Calculated properties

With r2SCAN meta-GGA, we obtain for the recoil ejection of Hf(NH3) from the surface of aminated monoclinic HfO2(001), with 3.8 bridging NH2 and 3.8 bridging OH per nm², then modified (added HF: 0.9 per nm²) (kick along the outward normal to the group Hf(NH3) as a whole, which has 5 Hf-O and 1 Hf-F bonds to the surface and whose Hf lies 2.72 Å below the highest atom, 1.06 nm² cell at 0 K) a mean Bader charge of the F bonded to it (before the kick) of -0.77 e and a mean Bader charge of the O bonded to it (before the kick) of -1.32 e.